When Mg$_2$Mn$_2$TeSe$_3$ in Fmm2 is calculated with CAM-B3LYP (remark: not the ground state; doubtful: it includes the strain energy of another functional's geometry), the ΔH$_{mix}$ relative to MgMnTe$_2$ (P$\bar{4}$m2) and MgMnSe$_2$ (P$\bar{4}$m2) is 12.33 meV atom⁻¹.
We ran PET-OMat-S+D3(BJ) (machine-learned potential) on MgMnTeSe in Pmm2 and found that its ΔH$_{mix}$ relative to MgMnTe$_2$ (P$\bar{4}$m2) and MgMnSe$_2$ (P$\bar{4}$m2) is 10.07 meV atom⁻¹.